Computed values

We ran PBEsol on the band of the Hf-C stretch of CH3 bonded to Hf (mixed with the Hf-O stretch of O bonded to C and Hf; one mode per cell) at the reacting site after the step O-H* + Hf(MeCp)2Me(OMe) → O-Hf(MeCp)Me(OMe)* + MeCpH on α-cristobalite SiO2(101) with 4.9 single silanols per nm² (1.6 nm² cell) (remark: not checked against measurements; the product may have lower forms; rough, from few k-points) and found that its IR intensity per cell summed over both in-plane directions is 55 km/mol.

We ran PBEsol on the band of the antisymmetric N-H stretch of NH2 bonded to Hf (the lower in wavenumber of 2 such; one mode per cell) at the reacting site before the step N-HfCl(NH2)2* + NH3 → N-Hf(NH2)3* + HCl (earlier: HfCl4 binds at N-H and loses Cl as HCl, then NH3 replaces the grafted group's Cl with NH2, releasing HCl (twice)) on β-Si3N4(0001) with 6.0 NH2 and 6.0 NH per nm² (1.5 nm² cell) (remark: not checked against measurements) and found that its absolute IR intensity A per cell (E-field perpendicular to the surface) is 0.0 km/mol.